Ga3InSb4 [P-43m], (100)-oriented surface
functional: r2SCAN+rVV10
γ_surf: 0.77 J m⁻²

wilkmanite (Ni3Se4) [C2/m], (101) surface
functional: DFT (r2SCAN)
γ_surf: 0.29 J m⁻²